[HSE06 at r2SCAN's lattice] α-quartz SiO₂ (space group P3₂21, #154), S–Ga complex (S_O–Ga_Si), charge +2, C1 symmetry: d(S–O) at the defect = 1.583 angstrom
[r2SCAN+rVV10] hydroxylated m-HfO₂(1̄11) with terminal and bridging OH coverages of 2.3 and 2.3 nm⁻², S atom (bonded to 2 O, and to O of the surface) of intact adsorbed SO2, coverage 0.76 per nm²: length of the S–O bond = 1.51 angstrom, S–O bond length to the surface = 1.65 angstrom, perpendicular height above the outermost heavy atom of the adsorbate-free substrate = 0.6 angstrom